derived from a calculation of effective masses (r²SCAN on HSE06+D3's structure, without spin-orbit coupling) gives Hf$_2$SeS$_5$ in Pm a smallest electron effective mass parallel to the layers from r²SCAN of 0.07 mₑ and a largest-to-smallest conduction-band effective mass ratio in the layer plane from r2SCAN of 661.3.